DFT results

* the reaction Rh(CH2CHCH2)2* + H* → Rh(CH2CHCH2)* + CH3CHCH2* on Al/Rh-terminated RhAl(110): optB88-vdW//rev-vdW-DF2 (remark: this method puts whole depositions too far uphill) reaction energy for separately adsorbed reactants and products 0.01 eV
* rocksalt-structured AlN with 8.33% of its cation sites taken by Zn and 8.33% by Si, zero pressure, one Al40Zn4Si4N48 SQS: r²SCAN+rVV10 effective number of nearest neighbors of Al 5.9, mean bond distance of Al to its bonded neighbours 2.019 Å, effective number of nearest neighbors of Si 5.9, mean bond distance of Si to its bonded neighbours 1.933 Å, effective number of nearest neighbors of Zn 6.0, mean bond distance of Zn to its bonded neighbours 2.116 Å
* non-crystalline In-Zn oxide of metal composition In:Zn = 1:3, O atom (bonded to 2 In and 2 Zn; 2.94 Å from the defect) at an O vacancy (charge 0; the missing O was bonded to 1 In and 3 Zn; nearest metals Zn at 1.7 Å, Zn at 1.8 Å, In at 2.0 Å, Zn at 2.4 Å and In at 3.3 Å): r2SCAN meta-GGA (remark: not checked against measurements; a learned potential made the glass; with the core hole its sign may differ) O 1s binding energy shift without final-state effects, relative to the O average in the defect-free film 0.19 eV, initial-state ΔBE(O 1s) vs. the same atom without the defect 0.01 eV
* non-crystalline In-Zn oxide of metal composition In:Zn = 1:1, O atom (bonded to 3 In and 1 Zn; 3.41 Å from the defect) at an O vacancy (charge +2; the missing O was bonded to 4 In; nearest metals In at 1.8 Å, In at 2.3 Å, In at 2.7 Å, In at 2.7 Å and In at 3.4 Å): r2SCAN meta-GGA (remark: such values missed their lab check; a learned potential made the glass; the structure isn't a minimum in HSE06; includes a lasting rearrangement of the glass) ¹⁷O quadrupole coupling constant (C_Q) -4.24 MHz, quadrupole asymmetry parameter η 0.55
* alpha-Si3N4, B(Si) defect, 6c site, 4-fold coordinated by nitrogen, average site–N distance 1.73 Å: HSE06 hybrid DFT (remark: the host's gap may be too narrow; not checked against measurements) ε(0/−) − E_v 0.90 eV, E_c − ε(0/−) 5.23 eV
* reaction Ru(acac)2(CO)2* → Ru(CH3C(O)CHC(CH2)O)(acac)(CO)2* + H* on Ru(0001) precovered with 1.3 acac per nm², 1.59 nm² cell, acac: acetylacetonate: rev-vdW-DF2 (remark: this method missed its lab check on clean surfaces' barriers; the barrier may be too high, as the path starts above the reactants' lowest state; any barrier to entering the layer is left out) E_a,app (from the gas-phase reactant) -2.33 eV
* unpassivated germanium (100) in the p(2×2) tilted-dimer structure, C atom (bonded to 2 H, O and C) of intact adsorbed EtOH, θ = 0.78 nm⁻²: r²SCAN ΔSCF on r²SCAN+rVV10 geometries (remark: not checked against measurements) initial-state part of the C 1s shift (relative to C bonded to 2 H, O and C in gaseous EtOH) 1.58 eV
* aqueous conversion of [TeCl4(H2O)2] (octahedral, singlet) to [TeCl4(H2O)] (square pyramidal, singlet), liquid water as the balancing species: r²SCAN-D4/SMD//B3LYP-D4 with no outer waters (remark: not checked against measurements) standard Gibbs energy difference (products − reactants) at 25 °C 3.0 kJ/mol
* P substituting for Cu at the coincidence interface of Al-terminated θ-CuAl2(001) with TiN(001), solute coverage 1 atom per 0.72 nm², 1:4 coincidence cell, 0° rotation, TiN strained 0.3% and 0.3%: GGA-PBEsol (remark: the same calculation in r2SCAN missed its lab check; an idealized interface, with no sites tried inside the TiN) ΔW_sep per solute atom (Rice-Wang), solute on the CuAl2 fracture surface, negative for embrittlement -1.02 eV
* gas-phase reaction LaCp2(SiMe3) → LaCp2 + SiMe3: PBE0-D3(BJ) interatomic distance from lanthanum to the silicon atom of the leaving ligand in the reactant 3.045 Å, total Mayer-Wiberg bond order to the leaving ligand 0.80, relaxed bond force constant k_relaxed for the bond that dissociates 73 N/m, Bader charge of the leaving ligand in the reactant -0.53 e, unrelaxed electronic dissociation energy 237 kJ/mol
* WCl6 + Al(CH3)3 → W(CH3)Cl5 + Al(CH3)2Cl (gas-phase ligand exchange): ωB97X-D3(BJ) length of the reacting W–Cl bond in the first reactant 2.27 Å, Mayer's bond order for the reacting tungsten-chlorine bond in the first-listed reactant 1.17, Hirshfeld charge of W in the first reactant 0.57 e, d(Al–C) of the reacting bond in the second reactant 1.96 Å, MBO(Al–C) for the reacting bond in the second reactant 1.05, Al Hirshfeld charge (reactant 2) 0.59 e
* alpha-quartz SiO2, Ga(Si)–C(O) complex, charge -1, spin 1, about C1 symmetry, nucleus: O with 2 Si at 1.61 to 1.62 Å, 3.1 Å from the atom with the most spin: HSE06 hybrid DFT p contribution to the site's PAW-sphere spin magnetisation 0.011 electrons
* polar o-ZrO2 co-doped on the cation sublattice with Ca (3.12%) and Ta (6.25%), σ = 0, Zr29Ta2CaO64 SQS (one configuration), homogeneous P reversal through Pbcm, O anions traversing the metal planes: DFT-LDA (remark: the same calculation in r2SCAN+rVV10 missed its lab check; real films switch at far lower fields) intrinsic coercive field from the maximum slope of the switching path, forward 15.2 MV/cm, ideal coercive field from the steepest point of the switching energy profile, backward 15.2 MV/cm
* GaN, Y(Ga) defect, global-minimum configuration found for each charge state: r2SCAN meta-GGA (remark: not checked against measurements) V_rel (q = 0) 11.4 Å^3, dE_f/dε for biaxial strain in the (001) plane, tension positive, q = 0 -253 meV/%, strain derivative of the defect formation energy under uniaxial tension along [100], charge state 0 -85 meV/%
* monoclinic HfO2 (space group P21/c), C on O's site next to F on O's site, charge -1, on the O site with 4 Hf at 2.14 to 2.25 Å and the O site with 3 Hf at 2.04 to 2.14 Å, atom: F with 3 Hf at 2.08 to 2.34 Å, 3 O at 2.54 to 2.68 Å and 1 C at 2.60 Å, part of the defect: PBEsol ΔSCF on r²SCAN geometries (remark: such values missed their lab check, which had only other elements) F 1s BE shift referenced to the fluorine-on-oxygen defect with charge +1 -0.90 eV
* gaseous MoI⁺, quintet, cation of: molybdenum monoiodide: ωB97X-D3(BJ) zero-point energy 0.017 eV, harmonic frequency ω_e 274 cm^-1
* gas-phase reaction SnCl3(NEtMe) → SnHCl3 + MeN=CHMe: ωB97M-V//PBE0-D3(BJ) (remark: not checked against measurements) one-step enthalpy of the transition state relative to the reactants at 298 K 220.4 kJ/mol, Gibbs activation energy of the one-step reaction at 298 K and 1 bar 221 kJ/mol, Gibbs activation energy of the one-step reaction at 500 K and 1 bar 222 kJ/mol, Gibbs activation energy of the one-step reaction at 700 K and 1 bar 222 kJ/mol
* reaction CH3OH* → CH3* + OH* on Ir(111) precovered with 1.9 (EtCp) per nm², periodic surface cell of 1.61 square nanometres: rev-vdW-DF2 (remark: this method missed its lab check on clean surfaces' barriers; it binds differently on the clean surface; the clean surface's cell may differ in width) ΔE_a,app (covered − clean), with gas-phase reference states -0.11 eV
* a 3-atom Cu cluster on Ag(111), lowest flat-lying form: r²SCAN+rVV10 min. d(Cu–Cu), intracluster 2.43 Å, nearest-neighbor distance to a surface Ag atom 2.55 Å, net Bader charge of the cluster 0.13 e, Σm_Hirshfeld over the cluster atoms (spin only) 0.0 Bohr magnetons, energy to detach the cluster from the support with its shape held frozen (positive if bound) 5.36 eV
* reaction SiFBrI(g) + e⁻ → SiFI⁺(g) + Br⁻(g) + e⁻: PBE0-D3(BJ)//ωB97X-D3(BJ) (remark: not checked against measurements) thermochemical threshold E_th(0 K) 8.39 eV
* clean Cu(111), surface Cu atom (bonded to 9 Cu, and to Br of the adsorbate; level with the adsorbate-free surface's top heavy atom; one of 6 alike) beside reacted Br2 (split into 2 × Br (on Cu)), θ = 1.14 nm⁻²: r²SCAN ΔSCF on r²SCAN+rVV10 geometries (remark: other products may be lower) Cu 2p3/2 core-electron binding energy (CEBE) from E_F on a scale anchored to one measured line 932.62 eV, Cu 2p3/2 chemical shift referenced to the substrate's own Cu 2p3/2 line -0.19 eV, Cu 2p3/2 XPS shift due to initial-state effects, measured from the substrate's own peak -0.30 eV, Cu 2p3/2 core-level shift from the substrate line (final-state part only) 0.11 eV
* polar orthorhombic Hf0.5Zr0.5O2 (space group 29) with cation-site Er at 6.25% and compensating O vacancies on 1.56% of the O sublattice, single-domain (001) epitaxial film at -2% in-plane biaxial strain, single Hf15Zr15Er2O63 SQS, 1 ∥ long axis, 3 ∥ polarization defined relative to the fluorite phase: DFT-LDA (remark: not checked against measurements) 33 component of the piezoelectric stress tensor e -1.01 C/m², 31 component of the piezoelectric stress tensor e -0.29 C/m², 32 component of the piezoelectric stress tensor e -1.63 C/m², 15 component of the piezoelectric stress tensor e 0.08 C/m², 24 component of the piezoelectric stress tensor e 0.87 C/m²
* Hf0.5Zr0.5O2:Y,P (9.38 and 9.38 cat%, respectively) in the monoclinic P21/c phase, zero pressure, one Hf13Zr13Y3P3O64 SQS: r²SCAN+rVV10 (remark: not checked against measurements; a more distorted form of the stress-free monoclinic phase is lower) Hill-averaged bulk modulus 168 GPa, Hill shear modulus, G_H 69 GPa
* NBN(ads) → BN(ads) + N(ads) on the Rh(111) surface: r²SCAN+rVV10//rev-vdW-DF2 (remark: not checked against measurements; the slab's lower magnetic state isn't used) reaction energy for separately adsorbed reactants and products -0.40 eV
* a-InGaZnO4, O atom (bonded to 1 In, 1 Ga and 1 Zn at 1.92 to 2.10 Å), non-defective cell, melt-quench realization 8: LAK on r²SCAN geometries (remark: such values missed their lab check; a learned potential made the glass) ¹⁷O quadrupole coupling constant (C_Q) 3.69 MHz
* Si, H(i)–C(i) complex, charge -1, C1 symmetry, local vibrational mode: the 5th highest of 6: r2SCAN meta-GGA fraction of the mode's kinetic energy localized on the defect's C atom 0.70, squared amplitude of the normalized mass-weighted eigenvector on a Si atom 1.88 Å from the defect C 0.17, squared amplitude of the normalized mass-weighted eigenvector on a Si atom 1.89 Å from the defect C 0.07, fraction of the mode's kinetic energy localized on the defect's H atom 0.04, tilt of the defect C atom's oscillation direction away from ⟨100⟩ 20 degrees
* a Si dangling bond (backed by three O) near the interface of SiO2 on Si(001) (model 3), 3.6 Å into the amorphous SiO2 from interface 2, total charge 0, reaction: Si• + H2O → Si-OH + H: r²SCAN+rVV10 (remark: one path at one site in one model; the released atom ends up bonded, not free; not checked against measurements) E_IS − E(DB⁰) − E(H2O, gas) -0.54 eV, apparent activation energy relative to the separated neutral dangling bond and gas-phase H2O 0.39 eV
* dissociative attachment of a free electron to HNCO (gas phase, products NCO⁻ and H), parent molecule: isocyanic acid: PBE0-D3(BJ)//ωB97X-D3(BJ) (remark: not checked against measurements) thermochemical threshold E_th(0 K) 1.24 eV
* gaseous Si2H5, name: disilanyl radical: r²SCAN-D4//ωB97X-D3(BJ) adiabatic IP 7.85 eV
* orthorhombic Hf0.5Zr0.5O2(100) on amorphous Al2O3, O atom (bonded to 3 Al at 1.73 to 1.95 Å; 4.5 Å into the amorphous Al2O3 from the interface) in a stack: HSE06 hybrid DFT (remark: one small model of the interface; the alloy is an ordered stand-in) oxygen partial atomic charge (IAO scheme, ground state) -0.89 e
* gas-phase reaction SiMe3(O2CH) → SiHMe3 + CO2: transition-state theory on PBE0-D3(BJ) (remark: not checked against measurements) decadic logarithm of k∞ in s⁻¹ at a temperature of 200 °C -11.5, decadic logarithm of k∞ in s⁻¹ at a temperature of 300 °C -7.2, decadic logarithm of k∞ in s⁻¹ at a temperature of 400 °C -4.2
* amorphous oxide with a metal composition of In:Ga:Zn = 2:1:2, Ga atom (bonded to 4 O at 1.82 to 1.90 Å), non-defective cell, melt-quench realization 3: HSE06 on r²SCAN geometries (remark: such values missed their lab check; a learned potential made the glass) quadrupole interaction constant C_Q of the ⁷¹Ga nucleus -12.2 MHz